hexagonal close-packed Tm, uniaxial strain ∥ [11-20]: -3% by PBE → magnetic moment per atom 1.14 Bohr magnetons per atom [experiment: unstrained Tm (P63/mmc): saturation moment per atom = 7.14 μB]
CuF2, sheet, +1.2% biaxial strain in its plane by RPBE+D3 → magnetic moment per atom 0.33 Bohr magnetons per atom
K$_2$CoVF$_8$ in Cmme by r²SCAN → magnetic moment per atom 0.36 Bohr magnetons per atom
FeSi in P6$_3$/mmc, starting prototype: NiAs by PBE → magnetic moment per atom 0.43 Bohr magnetons per atom [experiment: FeSi (phase not stated): saturation moment per atom = 0.1 μB (5 K, disordered alloy, per Fe atom, magnetisation measurements)]
Co$_3$Fe in Pm-3m by revPBE → magnetic moment per atom 1.88 Bohr magnetons per atom
CsRbMnO$_3$ in Cmce by r²SCAN → magnetic moment per atom 0.50 Bohr magnetons per atom
ThCr2Si2-type PrCo2Si2 in I4/mmm, -1.6% biaxial strain in the (001) plane by PBE (remark: doubtful: the cells may be in different spin or electronic states, so their differences needn't come from the stated change) → magnetic moment per atom 0.42 Bohr magnetons per atom
NiPt in R-3m by LDA → magnetic moment per atom 0.48 Bohr magnetons per atom [experiment: NiPt (disordered, Fm-3m): saturation moment per atom = 0.25 μB (disordered, vibrating sample magnetometer)]
Co$_3$B in P-3m1 by PBE → magnetic moment per atom 0.75 Bohr magnetons per atom [experiment: Co3B (Fe3C type, Pnma): saturation moment per atom = 0.84 μB (bulk magnetic measurements)]
layered LiNiO$_2$ in R-3m by PBEsol → magnetic moment per atom 0.25 Bohr magnetons per atom
CuCo in R-3m by LDA → magnetic moment per atom 0.76 Bohr magnetons per atom
TiNbCo$_4$ in F-43m, -1.5% (001) biaxial strain by PBE → magnetic moment per atom 0.20 Bohr magnetons per atom